Calculated properties

Within r2SCAN meta-GGA, tetragonal MgScGa6 (P4/mmm, no. 123) is found to have a density of states within about 0.2 eV of the Fermi level of 0.442 states/eV per atom.
TaNb4 (C2/m) was studied in r2SCAN meta-GGA, where its density of states within about 0.2 eV of the Fermi level equals 1.407 states/eV per atom.
OsRuRh8 (P2/m) was studied in vdW-DF-cx, where its density of states within about 0.2 eV of the Fermi level equals 1.173 states/eV per atom.
Pt3Ir2Co5 (P3m1) was studied in DFT (PBEsol), where its density of states within about 0.2 eV of the Fermi level equals 1.183 states/eV per atom, its spin polarisation near the Fermi level equals -20.06 % and its largest spin moment on one atom equals 1.904 μB.
Within WC, tetragonal ScHfBi (P4/nmm, no. 129) is found to have a density of states within about 0.2 eV of the Fermi level of 0.858 states/eV per atom.
Within LAK, monoclinic BiTaTe4 (C2/m, no. 12) is found to have a density of states within about 0.2 eV of the Fermi level of 0.251 states/eV per atom.
Within rMS-RPBEl, orthorhombic NbMo3C4 (Fmm2, no. 42) is found to have a density of states within about 0.2 eV of the Fermi level of 0.364 states/eV per atom.
Within rev-vdW-DF2, monoclinic WZrTiSe6 (Cm, no. 8) is found to have a density of states within about 0.2 eV of the Fermi level of 0.530 states/eV per atom.
monoclinic Y4PSe2O (P2/m, no. 10) was studied in r2SCAN meta-GGA, where its density of states within about 0.2 eV of the Fermi level equals 0.371 states/eV per atom.
monoclinic Ti4N3SO (Cm, no. 8) (-0.8% isotropic strain within the (001) plane) was studied in r2SCAN meta-GGA, where its density of states within about 0.2 eV of the Fermi level equals 0.380 states/eV per atom, its energy relative to the unstrained cell equals 2.161 meV/atom and its mean in-plane stress, positive in tension equals -3.409 GPa.
An atomically thin sheet of NbMoS4 (biaxial strain ε∥ = +2%) was studied in r2SCAN meta-GGA, where its density of states within about 0.2 eV of the Fermi level equals 0.402 states/eV per atom, its energy relative to the unstrained cell equals 11.52 meV/atom and its mean in-plane stress, positive in tension equals 2.987 N/m.
tetragonal Y5LiIn4 (P4/mmm, no. 123) was studied in DFT-LDA, where its density of states within about 0.2 eV of the Fermi level equals 0.738 states/eV per atom.
Within rSCAN, tetragonal La2PdCu (P4/mmm, no. 123) is found to have a density of states within about 0.2 eV of the Fermi level of 0.862 states/eV per atom and a mean Fermi velocity of 4.463 10⁵ m/s.
Within DFT (PBEsol), orthorhombic Fe2CoNi4 (Imm2, no. 44) is found to have a density of states within about 0.2 eV of the Fermi level of 0.963 states/eV per atom, a spin polarisation near the Fermi level of -63.75 % and a largest spin moment on one atom of 2.632 μB.
Within rev-vdW-DF2, CaAu5Pb2 (Immm) is found to have a density of states within about 0.2 eV of the Fermi level of 0.324 states/eV per atom.
Within TPSS, tetragonal Ca2Ir4GaSi3 (P-4m2, no. 115) is found to have a density of states within about 0.2 eV of the Fermi level of 0.384 states/eV per atom.
Within DFT (PBEsol), rhombohedral CuInSn6 (R-3, no. 148) is found to have a density of states within about 0.2 eV of the Fermi level of 0.470 states/eV per atom.
Within SCAN+rVV10, CaCu3PdZn2 (Fmm2) (remark: doubtful) is found to have a density of states within about 0.2 eV of the Fermi level of 0.334 states/eV per atom.
hexagonal YCo3Ni2 (P6/mmm, no. 191) (120° spin structure) was studied in SOGGA, where its density of states within about 0.2 eV of the Fermi level equals 1.765 states/eV per atom, its largest spin moment on one atom equals 0.051 μB and its energy relative to the parallel start equals 90.98 meV per Co atom.
Within r2SCAN meta-GGA, L21 InMnAu2 (cell parameters taken from MgMnAu2) is found to have a density of states within about 0.2 eV of the Fermi level of 0.352 states/eV per atom, a mean Fermi velocity of 9.667 10⁵ m/s, a spin polarisation near the Fermi level of -30.57 % and a largest spin moment on one atom of 4.087 μB.
Within DFT-LDA, Rh3Cu7 (Cm) is found to have a density of states within about 0.2 eV of the Fermi level of 0.800 states/eV per atom.
Within r2SCAN meta-GGA, trigonal CuAu2In2 (P-3m1, no. 164) is found to have a density of states within about 0.2 eV of the Fermi level of 0.220 states/eV per atom.
Eu3Sn2Se2Te3 (C2/m) (on the lattice of Cd3Sn2Se2Te3) was studied in DFT (PBEsol) (remark: doubtful), where its density of states within about 0.2 eV of the Fermi level equals 1.113 states/eV per atom.
rhombohedral Mg4Au3Ga (R-3m, no. 166) was studied in mBEEF, where its density of states within about 0.2 eV of the Fermi level equals 0.269 states/eV per atom.